When CH3NC on the Al/Ru-terminated (110) surface of RuAl is calculated with r2SCAN+rVV10//rev-vdW-DF2 (remark: the same calculation in rev-vdW-DF2 missed its lab check; the slab's lower magnetic state isn't used), the formation energy (against CH4(g), NH3(g) and H2(g)) is 2.13 eV.
When an O atom (bonded to 2 In and 2 Zn; 3.34 Å from the defect) at an O vacancy (charge +2; the missing O was bonded to 3 In and 1 Zn; nearest metals Zn at 1.8 Å, In at 2.5 Å, In at 2.7 Å, In at 2.7 Å and Zn at 3.0 Å) in amorphous In-Zn-O with In:Zn = 1:1 is calculated with r2SCAN (remark: such values missed their lab check; a learned potential made the glass; includes a lasting rearrangement of the glass), the quadrupole coupling C_Q of ¹⁷O is -2.87 MHz and the field-gradient asymmetry η is 0.88.
When cubic RhAl in Pm-3m (under uniaxial tension along [111], all other stress components relaxed) is calculated with PBEsol (remark: past the first instability in r2SCAN), the true tensile stress (at 17.5% tensile strain) is 21.8 GPa, the true tensile stress (at 20% tensile strain) is 22.2 GPa, the true tensile stress (at 22.5% tensile strain) is 22.4 GPa, the true tensile stress (at 25% tensile strain) is 22.4 GPa, the true tensile stress (at 27.5% tensile strain) is 22.3 GPa and the true tensile stress (at 30% tensile strain) is 21.9 GPa.
We ran ωB97M-V//ωB97X-D3(BJ) on gaseous MoCl3F2 and found that its ground-state spin multiplicity is 2.